DFT results

We ran r2SCAN+rVV10 on BaCrP (space group P4/nmm, no. 129) and found that its density is 4.37 g/cm³, its energy above competing phases is 72 meV/atom, its cohesive energy is 3.98 eV/atom and its states at Fermi level is 0.50 per eV per atom.